surface-hydroxylated (0001) α-Al2O3 (areal density of bridging OH = 15.3 nm⁻²), surface O atom (bonded to H and 2 Al, and to Zr of the adsorbate; donating 2 H bonds to O; level with the adsorbate-free surface's top heavy atom; one of 3 alike) beside intact adsorbed ZrI4, at a coverage of 0.73/nm² / r2SCAN+rVV10 / O–H bond length: 0.99 Å / min. O-Al bond distance: 1.91 Å / maximum O–Al bond length: 2.01 Å / bond length between surface O and adsorbate Zr: 2.27 Å / min. donated HB length (H···O): 2.01 Å
hydroxylated α-cristobalite SiO2(101) (single silanols, 4.9 OH/nm²), surface O atom (bonded to H and Si, and to In of the adsorbate; donating an H bond to O; 0.1 Å below the adsorbate-free surface's top heavy atom) beside the adsorbed product of the step O-H* + InMe3 → O-InMe2* + CH4, at a coverage of 0.61/nm² / r2SCAN+rVV10 (remark: the product may have lower forms) / O–H bond length: 0.97 Å / O–Si bond length: 1.66 Å / bond length between surface O and adsorbate In: 2.41 Å / H···O distance of the donated hydrogen bond: 2.20 Å
hydroxylated m-HfO2(-111) with terminal and bridging OH coverages of 2.3 and 2.3 nm⁻², O atom (in C4H13HfN2O; bonded to H and Hf) of the adsorbed product of the step O-Hf(NMe2)3* + H2O → O-Hf(NMe2)2(OH)* + HNMe2 (earlier: Hf(NMe2)4 binds at O-H and loses NMe2 as HNMe2), at a coverage of 0.76/nm² / r2SCAN+rVV10 (remark: the product may have lower forms) / O–H bond length: 0.95 Å / O–Hf bond length: 1.94 Å / height above the topmost non-hydrogen atom of the adsorbate-free surface: 2.7 Å